First-principles data

Formula, Space group, Case, Theory, Remark, Result
adsorbate-free Ru (0001) facet, -, "C atom (bonded to 3 H and Al, and to Ru of the surface; one of 2 alike) of intact adsorbed AlHMe2, coverage 0.99 × 10¹⁴ cm⁻²", r2SCAN ΔSCF on r2SCAN+rVV10 geometries, "not checked against measurements; at best metastable, as a reacted form is lower", "core-level C 1s binding-energy shift (relative to C bonded to 3 H and Al in gaseous AlHMe2, after adding the adsorbate-free surface's work function) -1.26 eV; initial-state part of the C 1s shift (relative to C bonded to 3 H and Al in gaseous AlHMe2, after adding the adsorbate-free surface's work function) 1.66 eV; final-state (screening) part of the C 1s shift (relative to C bonded to 3 H and Al in gaseous AlHMe2, after adding the adsorbate-free surface's work function) -2.92 eV"
(101) face of alpha-cristobalite SiO2 carrying 4.9 hydroxyls per square nanometre as single silanols, -, "C atom (in C12H15Hf; bonded to 3 H and C; one of 2 alike) of the adsorbed product of the step O-Hf(MeCp)2(OMe)* → O-HfH(MeCp)2* + H2C=O (earlier: Hf(MeCp)2Me(OMe) binds at O-H and loses Me as CH4), coverage 0.61 × 10¹⁴ cm⁻²", PBEsol ΔSCF on r2SCAN+rVV10 geometries, "its lab check passed, but had no case like this; the product may have lower forms", "C 1s BE (vs. E_vac of the adsorbate-free surface, one-point calibration to experiment) 290.58 eV"
the reaction AlBr* → Al* + Br* on Mo(110), -, -, harmonic transition-state theory on RPBE//rev-vdW-DF2, an earlier saddle may be higher; the saddle is mainly another motion than the bond's breaking, "log10 of the forward rate coefficient in s⁻¹ at 200 °C 7.5; log10 of the forward rate coefficient in s⁻¹ at 300 °C 8.3; log10 of the forward rate coefficient in s⁻¹ at 400 °C 8.9; log10 of the reverse rate coefficient in s⁻¹ per surface site at 300 °C, for unit coverages of the reacting species 7.9; log₁₀ of the surface reaction probability per collision from the gas phase at 300 °C 0.0"
the gas-phase dissociative ionization e⁻ + HMe-amd → CH3NHCNCH3 + CH3⁺ + 2 e⁻, -, "parent molecule: N,N'-dimethylacetamidine", CCSD(T)//ωB97X-D3(BJ), -, 0 K thermochemical threshold energy 13.61 eV
gas-phase reaction Ru(tmm)(CO)2 + SiH(OSiH3)3 → RuH(Si(OSiH3)3)(tmm)(CO)2, -, second reactant: a molecular model of a hydride; surface modeled: silica; tmm: trimethylenemethane, ωB97X-D3(BJ), -, net charge on the Ru atom in reactant 1 by Hirshfeld partitioning 0.34 e; d(H–Si) of the reacting bond in the second reactant 1.47 Å; Mayer bond order (MBO) of the reactive H–Si bond in the second reactant 0.97
"AlMeCl2 adsorbed on Si0.5Ge0.5(100)-(2×1), with one H on each dimer atom", -, "non-dissociative adsorption, θ = 0.82 nm⁻²", rev-vdW-DF2//r2SCAN+rVV10, "not checked against measurements; one random arrangement of the alloy; counts from the monomer, though the vapour can be largely dimers", adsorbate binding energy Eb (more negative = stronger binding) -0.69 eV
zinc-blende-type Ga0.75Sc0.25N alloyed with In at a cation fraction of 8.33%, -, "zero stress, one Ga32Sc12In4N48 special quasirandom structure (SQS)", DFT (r2SCAN), not checked against measurements, "energy difference from the wurtzite phase, E − E_wurtzite 52.9 meV per formula unit"
bare α-Al2O3(0001), -, "I atom (bonded to Hf, and to Al of the surface; one of 3 alike) of intact adsorbed HfI4, coverage 0.73 per nm²", r2SCAN on r2SCAN+rVV10 geometries, "at best metastable, as a reacted form is lower", "initial-state Bader charge of I (no core hole) -0.64 e; Bader charge on core-ionised I, counting the hole's positive charge 0.04 e; change in adsorbate Bader electron population from the ground state to the core-hole state (overestimates electron transfer) 0.19; max–min spread in initial-state I 3d5/2 chemical shifts among like atoms 0.36 eV"
amorphous 4:2:3 indium-gallium-zinc oxide, -, "In atom (neighbours O at 2.08, 2.13, 2.15, 2.24 and 2.26 Å; nearest metal Zn at 3.05 Å; 5.62 Å from the defect) at an O vacancy (charge +1; the missing O was bonded to 2 In and 2 Zn; nearest metals In at 2.0 Å, Zn at 2.2 Å, Zn at 2.6 Å, In at 3.2 Å and In at 3.5 Å)", HSE06 on r2SCAN geometries, a learned potential made the glass; it may ionize in a larger cell; this form is never the stable one in HSE06, l = 0 component of the spin population in the atom's PAW augmentation sphere 0.015 electrons; atomic p spin population (PAW sphere) 0.008 electrons; d spin density integrated over the atom's PAW sphere 0.004 electrons
a-TiO2 with a surface OH coverage of 4.1 per nm², -, "tricarbonyl(trimethylenemethane)ruthenium adsorbed on a full inhibitor layer of acetylacetone (enol) (bound by Hacac + OH* → C5H7O2* + H2O; 2.0 per nm²), slab cell with a surface area of 1.46 nm²", r2SCAN+rVV10, not checked against measurements; one patch of a glass that a learned potential made, molecular ΔE_ads (negative for binding) -0.84 eV
monoclinic HfO2, P21/c, "F on O's site, on the O site with 3 Hf neighbours at a mean 2.08 Å, net spin 1 μB at charge 0 and 0 μB at charge -1", HISS + one-dimensional multiphonon theory with HSE06 coupling, "a lower electronic state was found; near or past the s-wave limit, so it only shows fast capture; such values missed their lab check badly, and real capture can be far faster", direct MPE electron capture cross section at room temperature (initial charge 0) 5.7e-16 cm²
layer of C adatoms on the (0001) surface of Co, -, lateral cell area: 0.85 nm², r2SCAN+rVV10//rev-vdW-DF2, not checked against measurements; the surface itself rearranges; lies above a mixture of thinner and denser layers in rev-vdW-DF2; its magnetic state may differ from rev-vdW-DF2's, "adlayer formation energy per adsorbate at 7.1/nm², with gaseous CH4 and H2 as reference states 2.29 eV; adlayer formation energy per adsorbate at 9.4/nm², with gaseous CH4 and H2 as reference states 2.17 eV"
fluorinated (111)-oriented slab of bixbyite In2O3 with 3.4 × 10¹⁴ fluorine atoms per cm², -, "ligand transfer F* + Si(CH3)4 → CH3* + SiF(CH3)3, which hands CH3 to a top In atom (originally bonded to 3 O and 3 F), A = 1.78 nm² per surface cell", r2SCAN+rVV10, -, C-In separation at the saddle point (bond formed in the reaction) 2.19 Å; Si-F separation at the saddle point (bond formed in the reaction) 2.10 Å; Si-C separation at the saddle point (bond broken in the reaction) 2.39 Å; length of the shortest of 3 scissile F-In bonds in the transition-state geometry 2.22 Å; length of the longest of 3 scissile F-In bonds in the transition-state geometry 3.18 Å; lower bound on the magnitude of the transition-state imaginary frequency 158 cm^-1
formation of Mo(OH)Cl4I from MoOCl4 and HI via gas-phase addition, -, -, transition-state theory with Eckart tunneling on ωB97M-V//ωB97X-D3(BJ), not checked against measurements; may be far slower at low pressure, log10 of the high-pressure-limit rate constant (cm³ molecule⁻¹ s⁻¹) at 100 °C -30.7; log10 of the high-pressure-limit rate constant (cm³ molecule⁻¹ s⁻¹) at 200 °C -27.1; log10 of the high-pressure-limit rate constant (cm³ molecule⁻¹ s⁻¹) at 300 °C -24.7; log10 of the high-pressure-limit rate constant (cm³ molecule⁻¹ s⁻¹) at 400 °C -23.0
CoSi2, "Fm-3m, no. 225", "randomly distributed substitutional P on Si sites, concentration 4% on the silicon sublattice, 2.9 per 100 sites overall", LDA on PBEsol geometries, -, DOS at EF 0.30 states/(eV atom)
reaction Rh(EtCp)(cod)* + H* → Rh(cod)* + EtCpH* on Rh(111), -, "EtCpH: 1-ethylcyclopentadiene, cod: 1,5-cyclooctadiene", harmonic transition-state theory on RPBE//rev-vdW-DF2, "only an estimate, as no saddle converged; further bonds break past the saddle", "log₁₀(k1/s⁻¹), forward step, per site with θ = 1 for each adsorbed reactant, T = 200 °C 4.6; log₁₀(k1/s⁻¹), forward step, per site with θ = 1 for each adsorbed reactant, T = 300 °C 5.9; log₁₀(k1/s⁻¹), forward step, per site with θ = 1 for each adsorbed reactant, T = 400 °C 6.9; log10 of the reverse rate coefficient in s⁻¹ per surface site at 300 °C, for unit coverages of the reacting species -0.5"